Ni3Ir2CoGeSi5 (Pmm2) by MACE-MPA-0 (machine-learned potential) → Debye temperature from elastic wave velocities 377.2 K
K2CN2 (C2/m) by PBEsol+D3(BJ) (remark: doubtful: it includes the strain energy of another functional's geometry) → formation energy -0.60 eV/atom
NiPt4Fe4Mn (P4mm), Au_Pt (site 3 of 4), 12.5% Au substitution by PBEsol+DMFT (remark: not the ground state) → largest local d moment surviving at long times in the paramagnet 3.734 μB, maximum equal-time d-shell moment 3.863 μB
NiV3 (Pm-3n), Nb_V, 1 out of 24 by DFT-HSE06 → density of states within about 0.4 eV of the Fermi energy 0.826 states/eV per atom
Sc8Si (I4/mmm) by DFT-PBEsol → average volume per atom 21.7 Å³ per atom
Mo2TiSe6 (P3m1), Sb_Se (site 6 of 6), 1 out of 24 by rVV10 → density of states within about 0.4 eV of the Fermi energy 0.389 states/eV per atom
ZnAs2 (P21/c), Au substituting for Zn (site 1 of 2), 1 in 16 by DFT-r2SCAN → theoretical widest band gap in the vicinity of the Fermi level 0.246 eV, theoretical HOMO-LUMO energy gap ΔEHL 0.000 eV; vs expt.: undoped ZnAs2 (P21/c): band gap = 0.92 eV
In4N2AsSb (Pmm2) by DFT (LDA) → density of states within about 0.4 eV of the Fermi energy 0.261 states/eV per atom
(1 1 0) Ga2SiS surface (I-42d), film thickness 9.8 Å by HISS (remark: doubtful: it includes the strain energy of another functional's geometry) → surface energy γ 0.81 J m-2
V2Zr4C3N3 (P3m1) by DFT (LDA) → density of states within about 0.4 eV of the Fermi energy 0.464 states/eV per atom, maximum local spin moment 0.002 μB
La3Rh7Au2 (C2/m), neutral Rh vacancy (6-fold site), 36-atom cell by DFT-PBEsol → density of states within about 0.4 eV of the Fermi energy 0.804 states/eV per atom
(1 0 0) V2ZrCaO8 surface (I-4m2), film thickness 7.0 Å by PET-OMat-S (machine-learned potential) → surface energy γ 0.37 J m-2
R-Nb2O5, P_O (next to 3 Nb), 1 out of 30 by r2SCAN+rVV10 → net μ_spin per cell 1 μB, maximum local spin moment 0.519 μB
chalcopyrite SnZnAs2, Mg_Zn, 1 out of 8 by DFT-r2SCAN → unit cell dimension a 5.895 Å, cell parameter along the c axis 11.78 Å, average distance from the dopant site to its 4 nearest neighbors 2.577 Å, volume change per atom 1.138 %
NbHf2Se2Te4 (P3m1) by r2SCAN+D3(BJ)+SOC → density of states within about 0.4 eV of the Fermi energy 0.345 states/eV per atom
Y4CBi2 (Fmmm) by HSEsol+SOC → density of states within about 0.4 eV of the Fermi energy 0.621 states/eV per atom
Ba3SrS2H4 (Cm) by PET-MAD-S 1.6 (machine-learned potential) → average volume per atom 24.4 Å³ per atom
Sn4CdSe5, thin film exposing the (001) face, t_film ≈ 15 Å, surface ∥ parent {100}_cubic by DFT (LDA) → density of states within about 0.2 eV of the Fermi energy 0.150 states/eV per atom
TiIrRhGa (I-4m2), W substituting for Ti, 1 in 8 by DFT-PBEsol → unit cell dimension a 4.028 Å, cell parameter along the c axis 6.920 Å, average distance from the dopant site to its 12 nearest neighbors 2.718 Å, volume change per atom 0.395 %
Cs2BaCd2Se4 (C2/m), Sb substituting for Se (3-fold site), 1 in 12 by DFT-r2SCAN → ΔE_sub 2.40 eV
SiSSe (P21/c), ultrathin sheet, 3L by rVV10 → conduction band minimum below the vacuum level 3.59 eV
Na3InP2O8 (C2/m), Sn substituting for P, 1 in 8 by r2SCAN0 (remark: doubtful) → theoretical widest band gap in the vicinity of the Fermi level 3.869 eV
(1 0 0) InIr2Hf surface (I4/mmm), film thickness 4.3 Å by optB88-vdW (remark: doubtful) → density of states within about 0.2 eV of the Fermi energy 0.748 states/eV per atom
KAgHfS3 (Cmcm) by DFT-r2SCAN (remark: doubtful) → average electron effective mass 0.73 m0